Calculated properties

With r²SCAN+rVV10, we obtain for Mn substituting for Mg (next to 1 Ir and 8 Mg) in Mg6Ir (Cmcm) (1 in 36) an electronic DOS in a window of about ±0.4 eV centered on the Fermi energy of 0.427 states/eV per atom, a spin polarization near EF of -1.12 %, a net spin magnetisation per cell of 4.038 μB and a largest single-site spin moment (m_max) of 4.187 μB.
Calculations on intermetallic VZn2Ga (P4/mmm, No. 123) with PBEsol yield an electronic DOS in a window of about ±0.4 eV centered on the Fermi energy of 0.407 states/eV per atom, a Voigt–Reuss–Hill shear modulus of 85.76 GPa, a Young's modulus (Voigt–Reuss–Hill average) of 212.9 GPa, an elastic modulus C11 of 238.0 GPa, an elastic modulus C12 of 92.94 GPa and an elastic modulus C13 of 84.41 GPa.
With r2SCAN, we obtain for intermetallic FeCoNi (Pnma, No. 62) an electronic DOS in a window of about ±0.4 eV centered on the Fermi energy of 0.920 states/eV per atom, a spin polarization near EF of -71.30 % and a largest single-site spin moment (m_max) of 2.956 μB.
With r²SCAN+SOC, we obtain for a neutral magnesium-on-lanthanum antisite (13-fold site) in intermetallic SrMg4La5 (P4/mmm, No. 123) (supercell size: 40 atoms) an electronic DOS in a window of about ±0.4 eV centered on the Fermi energy of 1.096 states/eV per atom.
With PBEsol, we obtain for intermetallic V2Pd5 (C2/c, No. 15) an electronic DOS in a window of about ±0.4 eV centered on the Fermi energy of 1.058 states/eV per atom, a spin polarization near EF of 8.24 %, a Voigt–Reuss–Hill shear modulus of 64.65 GPa, a Young's modulus (Voigt–Reuss–Hill average) of 175.8 GPa, a largest single-site spin moment (m_max) of 0.404 μB and a Poisson's ratio νH in the Hill approximation of 0.359.
Calculations on a neutral gallium-on-titanium antisite (14-fold site) in titanium gallium carbide Ti4GaC2 (Cmcm, No. 63) (supercell size: 42 atoms) with HSE06 yield an electronic DOS in a window of about ±0.4 eV centered on the Fermi energy of 0.374 states/eV per atom.
Calculations on a neutral copper-on-magnesium antisite in intermetallic SrMgCu2 (P6_3/mmc, No. 194) (supercell size: 32 atoms) with r2SCAN yield an electronic DOS in a window of about ±0.4 eV centered on the Fermi energy of 0.439 states/eV per atom.
With PBEsol, we obtain for a neutral Au-on-Pt antisite in PtAu7 (Fm-3m) (32-atom cell) an electronic DOS in a window of about ±0.4 eV centered on the Fermi energy of 0.285 states/eV per atom.